Simulation summary

crystal & space group & case & theory & surface energy γ [J/m2] \\
\hline
cubic Y$_{8}$P$_{6}$N & Fm$\bar{3}$m, #225 & (100) surface plane & r2SCAN & 0.78 \\